Calculated properties

Si on Al's site next to Ti on Al's site in wurtzite AlN (P63mc) (charge +1, spin 1/2, about C1 symmetry, nucleus: Al with 4 N at 1.86 to 1.95 Å, 3.15 Å from the atom with the most spin) was studied in DFT-HSE06 (remark: the isotropic part lacks core polarization), where its a_iso(²⁷Al) equals 8.53 MHz and its ²⁷Al anisotropic hyperfine constant b (A∥ = a + 2b) equals 0.94 MHz. An Al vacancy paired with an Y substitutional on Al (V_Al–Y_Al) in alpha-Al2O3 (charge 0, spin 1/2, about C1 symmetry, nucleus: Al with 6 O at 1.86 to 1.94 Å, 1.89 Å from the atom with the most spin) was studied in DFT-HSE06 (remark: a lower, rearranged state exists; the isotropic part lacks core polarization), where its a_iso(²⁷Al) equals -19.1 MHz and its ²⁷Al anisotropic hyperfine constant b (A∥ = a + 2b) equals 1.12 MHz.